First-principles data

When Li₉MnFe₆(PO₄)₈ (space group Pm, monoclinic) (element: Li) is calculated with r2SCAN+U, the mean binding energy of the Li is 4.13 eV, the mean voltage for removing all the Li is 4.13 V, the swelling with the Li, against the emptied crystal is 6.7 %, the energy above rivals with all the Li removed is 90 meV per atom and the specific energy as a cathode for Li is 823 Wh/kg. We ran r2SCAN meta-GGA on the (0001) facet of MnFe₃Si₄ (space group R3, rhombohedral) and found that its surface energy is 2.13 J/m². When chalcopyrite BeCN₂ (space group I4̄2d, tetragonal) (compare: structure) is calculated with PBEsol against the same structure relaxed again, the energy in PBEsol above the lower structure in its try's report is 78 meV per atom. When Rh₄O₃ (space group P4₂/nmc, tetragonal) is calculated with r2SCAN meta-GGA, the net magnetic moment is 0.00 μB per atom. When Sc₃Ga₅O₁₂ (space group Ia3̄d, cubic) is calculated with G₀W₀@r2SCAN (with r2SCAN's spin-orbit coupling added), the theoretical least direct gap by G0W0 with spin-orbit coupling is 6.28 eV and the theoretical excess of the least direct gap over the band gap by G0W0 with spin-orbit coupling is 0.00 eV. We ran r2SCAN+rVV10 on SnOS (space group P21/c) and found that its net magnetic moment is 0.00 μB per atom. When RhZrSbSe₅ (space group P2₁/m, monoclinic) is calculated with r2SCAN+rVV10, the volume is 25.9 Å³ per atom. We ran r2SCAN meta-GGA on Li3FeN2 (space group Ia-3) and found that its formation energy is -0.57 eV per atom.